According to PET-OMat-S (machine-learned potential), AgAu₃Sb₄Te₄ [Cm] (remark: doubtful: it relaxed to a cell whose proportions differ from the given one's by over 8%) has a shear modulus (VRH average) of 14.60 GPa, a Young's modulus (Voigt–Reuss–Hill average) of 36.52 GPa, a highest zone-center phonon frequency of the computed cell of 173.0 cm⁻¹, an AgSbTe–AuSbTe mixing energy (C2/m endmembers as reference) of 2.184 meV/atom, a Poisson's ratio (Hill) of 0.251 and a polycrystalline longitudinal sound velocity of 2.327 km/s.
According to PET-OMat-S (machine-learned potential), Ru₁₂Al₂Ga [I4/m] has a shear modulus (VRH average) of 89.44 GPa, a Young's modulus (Voigt–Reuss–Hill average) of 239.4 GPa, a single-crystal elastic constant C11 of 345.9 GPa, a single-crystal elastic constant C12 of 197.5 GPa, a single-crystal elastic constant C13 of 197.2 GPa and a single-crystal elastic constant C33 of 349.2 GPa.
According to EAM (force field), Ni₇Cu₂ [P6̄2m] has a shear modulus (VRH average) of 48.53 GPa, a Young's modulus (Voigt–Reuss–Hill average) of 131.9 GPa, a single-crystal elastic constant C11 of 232.8 GPa, a single-crystal elastic constant C12 of 129.1 GPa, a single-crystal elastic constant C13 of 90.58 GPa and a single-crystal elastic constant C33 of 314.1 GPa.
According to DFT (PBEsol), TaMnFeSn [F4̄3m] has a shear modulus (VRH average) of 124.1 GPa, a Young's modulus (Voigt–Reuss–Hill average) of 315.6 GPa, a single-crystal elastic constant C11 of 395.6 GPa, a single-crystal elastic constant C12 of 147.0 GPa and a single-crystal elastic constant C44 of 124.0 GPa.